DFT results

formula	symmetry	case	theory	remark	result
pristine W(110)	-	(cyclopentadienyl)tris(dimethylamido)hafnium adsorbed on a full inhibitor layer of benzenethiol (bound by PhSH → C6H5* + S* + ½ H2; 2.0 per nm²), lateral cell area 1.48 nm², under 10 Pa of gas	transition-state theory on r²SCAN+rVV10	not checked against measurements; with estimated vibrations	log10 of the equilibrium fractional coverage by the intact molecule, ignoring reactions (250 °C) -6.1
a-SiO2 (4.1 OH/nm²)	-	reaction O-H* + Hf(NMe2)4 → O-Hf(NMe2)3* + HNMe2 (Hf(NMe2)4 = tetrakis(dimethylamido)hafnium) at a full inhibitor layer of bis(dimethylamino)dimethylsilane (bound by SiMe2(NMe2)2 + H* → SiC4H12N* + C2H7N; 2.1 per nm²), less one molecule per cell,, 1.45 nm² supercell	HSE06-D3(BJ)//r²SCAN+rVV10	not checked against measurements; from a constrained structure, not a true saddle; one patch of a glass that a learned potential made; the reference layer relaxed to a lower form; the slab has a lower form	transition-state energy (relative to the separated reactants) -0.67 eV; activation barrier (from the adsorbed state) 0.24 eV
bare TiN(100) versus amorphous SiO2 with 4.1 OH per nm²	-	initial uptake of WCl5 after the inhibitor (dimethylamino)trimethylsilane (100 Pa; a full layer wherever it stays), precursor pressure at the surface 10 Pa	transition-state theory on r²SCAN+rVV10 (no better than guessing on published processes)	this method missed its lab check on sticking probabilities; first steps on ideal surfaces, not a film's selectivity; one patch of a glass that a learned potential made; the slab has a lower form; this approach missed its lab check on selectivity	log10 of the uptake rate on TiN(100) over that on SiO2 (250 °C) 18.3
low-density non-crystalline InGaZnO4 (mass density 5.53 g/cm³)	-	O atom (bonded to 2 Ga and 1 Zn at 1.87 to 1.99 Å), defect-free, melt-quenched sample 4	r²SCAN	such values missed their lab check; a learned potential made the glass	quadrupole coupling C_Q of ¹⁷O 3.73 MHz; field-gradient asymmetry η 0.69
elementary step *RuOF4 + *AlH3 → *AlH3F + *RuOF3 on the Ru(0001) surface	-	-	harmonic transition-state theory on optB88-vdW//rev-vdW-DF2	the same calculation in rev-vdW-DF2 missed its lab check on barriers	log10 of the forward rate constant in s⁻¹ (200 °C, per site at unit coverages) 10.7; log10 of the forward rate constant in s⁻¹ (300 °C, per site at unit coverages) 10.9; log10 of the forward rate constant in s⁻¹ (400 °C, per site at unit coverages) 11.1; log10 of the backward rate constant in s⁻¹ (300 °C, per site at unit coverages) -9.6
gas-phase reaction MgCp(NiPr2) → MgCp + NiPr2	-	-	ωB97M(2)//PBE0-D3(BJ)	not checked against measurements	bond dissociation enthalpy at 298 K 292.0 kJ/mol
Mo3Al	Pm-3n	free-standing 0.6 nm diameter [111] nanowire, 16 atoms per repeat, as Al4Mo12	RPBE on rescaled r²SCAN geometries	functionals differ widely on its moments; its moments gain little, and may vanish with more k-points	density of states at the Fermi level 0.665 states/(eV atom)
previously bare (111) facet of bixbyite-phase In2O3 on which O atoms at an areal density of 5.1 nm⁻² have each been replaced with 2 Cl	-	1.78 nm² surface cell	r²SCAN+rVV10	a rebuilt layer, which a real surface needn't reach; from a provisional projection	mean Cl-In ICOHP (added Cl bonded to 3 In) -2.59 eV; mean Cl-In bond order ICOBI (added Cl bonded to 3 In) 0.35
Pca2₁ HfO2 with 6.25% Al on cation sites, compensated by vacancies on 1.56% of O sites	-	single-domain (001) epitaxial film at -3% in-plane biaxial strain, single Hf30Al2O63 SQS, 1 ∥ long axis, 3 ∥ polarization defined relative to the fluorite phase	r²SCAN	not checked against measurements	piezoelectric constant d33,f of a clamped film (along its normal) -0.10 pm/V
amorphous multicomponent oxide with In, Ga and Zn cations in a mole ratio of 2:1:3	-	In atom (neighbours O at 2.08, 2.14, 2.19, 2.21, 2.31 and 2.41 Å; nearest metal Zn at 2.99 Å; 4.99 Å from the defect) at an O vacancy (charge +1; the missing O was bonded to 2 In, 1 Ga and 1 Zn; nearest metals In at 1.9 Å, Zn at 2.2 Å, Ga at 2.3 Å, In at 2.8 Å and Zn at 3.7 Å)	LAK on r²SCAN geometries	a learned potential made the glass; this form is never the stable one in HSE06	net s spin on the atom (in its PAW sphere) 0.005 electrons; net p spin on the atom (in its PAW sphere) 0.003 electrons; net d spin on the atom (in its PAW sphere) 0.001 electrons
TaN	P-6m2	cleavage on the (10-10) plane, WC-type structure, cut between atomic planes 1.70 Å apart, with N outermost on one side and Ta on the other	r²SCAN	-	traction (at a rigid opening of 1.05 Å) 40.5 GPa; traction (at a rigid opening of 1.4 Å) 17.9 GPa; traction (at a rigid opening of 1.9 Å) 3.96 GPa; traction (at a rigid opening of 2.6 Å) 1.36 GPa; traction (at a rigid opening of 3.6 Å) 0.48 GPa
the reaction CH3CHNH* → CH3CNH* + H* on Rh(111)	-	-	optB88-vdW//rev-vdW-DF2	the same calculation in rev-vdW-DF2 missed its lab check	activation barrier from the adsorbed reactant 0.47 eV; energy of the transition state relative to the gas-phase reactant -1.11 eV
gas-phase dissociative ionization e⁻ + RhCp(thf) → Rh(thf) + Cp⁺ + 2 e⁻	-	thf: tetrahydrofuran	r²SCAN-D4//ωB97X-D3(BJ)	not checked against measurements; a ground state's spin is unsure	thermochemical threshold energy at 0 K 11.82 eV
β-Si3N4(0001) with mixed OH/NH termination (6.0 and 6.0 groups per nm², respectively)	-	reaction MoO2Br2 → MoO2Br2(HO)* (in which the surface's Si-O bond parts, with what it took from the surface in brackets), lateral cell area 1.50 nm², under 10 Pa of gas	transition-state theory on r²SCAN+rVV10	this method missed its lab check on sticking probabilities; the product can fall back, so it assumes a further step that takes 1 s; the slab has a lower form; with estimated vibrations	log10 of the net rate per site in s⁻¹, ignoring competing reactions (150 °C) -9.5; log10 of the net rate per site in s⁻¹, ignoring competing reactions (250 °C) -8.1; log10 of the net rate per site in s⁻¹, ignoring competing reactions (350 °C) -8.7; log10 of the net rate per site in s⁻¹, ignoring competing reactions (450 °C) -9.3
ferroelectric LiTaO3	#161	Zn interstitial	r²SCAN	-	distance from the Zn atom to its nearest neighbour, O (charge +1) 1.99 Å
wurtzite AlN	P63mc	O on N's site next to interstitial H, charge 0, atom: N with 4 Al at 1.85 to 1.91 Å, 2.3 Å from the defect	r²SCAN	-	Bader charge of N (ground state) -2.38 e; change in the Bader charge of N (from the perfect crystal) 0.02 e